Calculated properties

Sc3Cd3P3SeS2 [No. 8]
functional: GGA-PBEsol
me*: 0.23 m₀

LuScTe3 [No. 36]
functional: r2SCAN+D3(BJ)
remark: doubtful
me*: 0.63 m₀

LiGeNO [No. 160]
functional: GGA-PBEsol
me*: 0.28 m₀

Na3TaO4 [C2/m]
functional: r²SCAN
remark: doubtful
me*: 1.07 m₀

GaB2P3 [No. 156]
functional: r²SCAN
me*: 0.33 m₀

BiBaK [No. 216]
functional: WC
me*: 0.18 m₀

Zn4BeMgSe2Te4 [No. 8]
functional: r2SCAN+D3(BJ)+SOC
me*: 0.16 m₀

NbCu3S3Se [No. 160]
functional: r²SCAN
me*: 1.17 m₀

Ba4TeSeH4 [Cmmm]
functional: SCAN+rVV10
me*: 0.48 m₀

Ba2AsTaO6 [No. 225]
functional: HSE
me*: 0.66 m₀

Mg2GeO4 [I-42m]
functional: HSE
me*: 0.40 m₀

BiScBa2O6 [No. 225]
functional: GGA-PBEsol
me*: 0.53 m₀